DFT results

According to DFT-HSE06, C1 N2 O2 Y2 (space group #164) has a volume per atom of 13.9 Å³ per atom.